Calculated properties

Mo3Rh in No. 71
functional: optB88-vdW
formation energy from the elements: 0.1 eV per atom

SrSnF6 in No. 166
functional: PBEsol
remark: doubtful
directionally averaged hole effective mass (harmonic mean): 2.695 mₑ

BeZnSi2Sb2P2 in No. 5
functional: r²SCAN
cell volume per atom: 22 A^3/atom

BaSrPdAg in No. 38
functional: r²SCAN
formation energy from the elements: -0.4 eV per atom

InAl4P3As2 in No. 44, under biaxial strain of -3.6% in the (001) plane
functional: HSE06
minimum optical phonon frequency ω_min at the Γ point (imaginary modes negative): 62.52 cm⁻¹

elpasolite Cs2KCuF6
functional: rev-vdW-DF2
net magnetization: 0.2 μB/atom

MgTiRuIr in No. 216
functional: PBEsol
formation energy from the elements: -0.5 eV per atom

Mg2Ge3S3Se2 in R-3m
functional: SOGGA
cell volume per atom: 19 A^3/atom

RhNiP in P4/nmm
functional: r²SCAN
ab-plane electron-phonon resistivity at room temperature: 19.50 μΩ·cm
phonon-induced electrical resistivity in the c direction at room temperature: 19.06 μΩ·cm
λ: 0.161
mean free path of electrons at room temperature: 16.84 nm

CaNi2Cd in No. 166
functional: MACE-MPA-0 (machine-learned potential)
minimum optical phonon frequency ω_min at the Γ point (imaginary modes negative): 64.21 cm⁻¹

Lu2In in No. 194
functional: SG4
near-Fermi-level density of states (DOS, window half-width ≈ 0.2 eV): 1.113 states/eV per atom

Mg2HfTiO6 in No. 146
functional: PBEsol
remark: without LO-TO splitting
highest phonon wavenumber at q = 0 (without LO–TO splitting): 760 cm⁻¹